First-principles data

r2SCAN with HSE06 band edges gives magnesium substituting for gallium in AgGa3As2Se2 in P-4m2 (Wyckoff position 2f (0.5, 0.5, 0.26)) a (−/0) acceptor level above the valence band of 0.05 eV and a (−/0) acceptor level below the conduction band of 0.89 eV.